Calculations on the gas-phase dissociative electron attachment e⁻ + SnH2Et2 → SnH2Et⁻ + C2H5 with B2GP-PLYP-D3(BJ)//ωB97X-D3(BJ) (remark: not checked against measurements) yield a thermochemical threshold energy at 0 K of 0.99 eV.
Calculations on the gas-phase dissociative electron attachment e⁻ + SnH2(NH2)2 → SnH(NH2)2 + H⁻ with CCSD(T)//ωB97X-D3(BJ) (remark: not checked against measurements) yield a thermochemical threshold energy at 0 K of 2.36 eV.
With ωB97M-V//ωB97X-D3(BJ), we obtain for the gas-phase dissociative ionization e⁻ + ZnMePh → ZnMe + Ph⁺ + 2 e⁻ (remark: not checked against measurements) a thermochemical threshold energy at 0 K of 11.64 eV.
Calculations on the electron-induced loss of a singly charged hydrogen cation from gas-phase ZrH2Cl leaving neutral ZrHCl and 2 free electrons with PBE0-D3(BJ)//ωB97X-D3(BJ) (remark: not checked against measurements; a structure keeps a stray imaginary mode) yield a thermochemical threshold energy at 0 K of 16.61 eV.
With B2GP-PLYP-D3(BJ)//ωB97X-D3(BJ), we obtain for the gas-phase dissociative electron attachment e⁻ + GaH(NMe2) → GaH + NMe2⁻ (remark: not checked against measurements) a thermochemical threshold energy at 0 K of 1.28 eV.
With PBE0-D3(BJ)//ωB97X-D3(BJ), we obtain for the gas-phase dissociative electron attachment e⁻ + WCp2H2 → WCpH2⁻ + Cp (remark: not checked against measurements) a thermochemical threshold energy at 0 K of 4.64 eV.
Calculations on the gas-phase dissociative electron attachment e⁻ + SnMe3(CH2Ph) → SnMe3 + CH2Ph⁻ with PBE0-D3(BJ)//ωB97X-D3(BJ) (remark: not checked against measurements) yield a thermochemical threshold energy at 0 K of 1.61 eV.
With PBE0-D3(BJ)//ωB97X-D3(BJ), we obtain for dissociative electron attachment to gas-phase WCl3Br2 yielding Br⁻ and WCl3Br (remark: not checked against measurements) a thermochemical threshold energy at 0 K of -1.12 eV.
With CCSD(T)//ωB97X-D3(BJ), we obtain for the gas-phase dissociative electron attachment e⁻ + ZnMe(NCO) → Zn(NCO)⁻ + CH3 (remark: not checked against measurements) a thermochemical threshold energy at 0 K of 1.13 eV.
Calculations on the gas-phase ion-pair formation e⁻ + B(tBu)Cl2 → B(tBu)Cl⁺ + Cl⁻ + e⁻ with CCSD(T)//ωB97X-D3(BJ) (remark: not checked against measurements) yield a thermochemical threshold energy at 0 K of 8.10 eV.
With B2GP-PLYP-D3(BJ)//ωB97X-D3(BJ), we obtain for dissociative electron attachment to gas-phase SiFBr yielding F⁻ and SiBr (remark: not checked against measurements) a thermochemical threshold energy at 0 K of 2.84 eV.
With r2SCAN-D4//ωB97X-D3(BJ), we obtain for the gas-phase dissociative electron attachment e⁻ + Si(NMe2)3(OMe) → Si(NMe2)2(OMe) + NMe2⁻ (remark: not checked against measurements) a thermochemical threshold energy at 0 K of 3.48 eV.
Calculations on the gas-phase dissociative electron attachment e⁻ + Nb(NtBu)F3 → Nb(NtBu)F2⁻ + F with ωB97M-V//ωB97X-D3(BJ) (remark: not checked against measurements) yield a thermochemical threshold energy at 0 K of 4.86 eV.
With r2SCAN-D4//ωB97X-D3(BJ), we obtain for the reaction BOI(g) + e⁻ → BI⁺(g) + O(g) + 2e⁻ (remark: not checked against measurements) a thermochemical threshold energy at 0 K of 17.54 eV.
With CCSD(T)//ωB97X-D3(BJ), we obtain for the gas-phase dissociative electron attachment e⁻ + InH3(PMe3) → InH2(PMe3)⁻ + H (remark: not checked against measurements) a thermochemical threshold energy at 0 K of 2.15 eV.
Calculations on the electron-impact fragmentation of Rh(CO)(PF3) gas into the anion Rh(PF3)⁻ and the cation CO⁺ with ωB97M-V//ωB97X-D3(BJ) (remark: not checked against measurements; unsure, as CCSD(T) disagrees) yield a thermochemical threshold energy at 0 K of 14.31 eV.
Calculations on the gas-phase ion-pair formation e⁻ + MgCl(OEt) → Mg(OEt)⁺ + Cl⁻ + e⁻ with ωB97M-V//ωB97X-D3(BJ) (remark: not checked against measurements) yield a thermochemical threshold energy at 0 K of 8.48 eV.
With PBE0-D3(BJ)//ωB97X-D3(BJ), we obtain for the gas-phase dissociative ionization e⁻ + SiO → Si⁺ + O + 2 e⁻ (remark: not checked against measurements) a thermochemical threshold energy at 0 K of 16.02 eV.
With PBE0-D3(BJ)//ωB97X-D3(BJ), we obtain for the gas-phase dissociative ionization e⁻ + Rh(NH2)(chd) → Rh(chd) + NH2⁺ + 2 e⁻ (chd: 1,3-cyclohexadiene) (remark: not checked against measurements) a thermochemical threshold energy at 0 K of 14.60 eV.
With PBE0-D3(BJ)//ωB97X-D3(BJ), we obtain for the gas-phase dissociative ionization e⁻ + Fe(C6H6) → Fe + C6H6⁺ + 2 e⁻ (remark: not checked against measurements) a thermochemical threshold energy at 0 K of 9.53 eV.
With CCSD(T)//ωB97X-D3(BJ), we obtain for the electron-induced loss of a singly charged hydrogen cation from gas-phase C2H5Br leaving neutral CH3CHBr and 2 free electrons (parent molecule: bromoethane) a thermochemical threshold energy at 0 K of 17.78 eV.
Calculations on the gas-phase dissociative ionization e⁻ + SnCl(OEt) → Sn(OEt) + Cl⁺ + 2 e⁻ with r2SCAN-D4//ωB97X-D3(BJ) (remark: not checked against measurements) yield a thermochemical threshold energy at 0 K of 17.24 eV.
Calculations on the gas-phase dissociative electron attachment e⁻ + Hguan → guan⁻ + H (parent molecule: N,N'-diisopropyl-N'',N''-dimethylguanidine, guan: the neutral radical of the N,N'-diisopropyl-2-dimethylamidoguanidinato ligand) with ωB97M-V//ωB97X-D3(BJ) (remark: not checked against measurements) yield a thermochemical threshold energy at 0 K of 2.11 eV.
Calculations on gas-phase negative ion formation via e⁻ + SiHClI2 → SiClI2⁻ + H with ωB97M-V//ωB97X-D3(BJ) (remark: not checked against measurements) yield a thermochemical threshold energy at 0 K of 0.39 eV.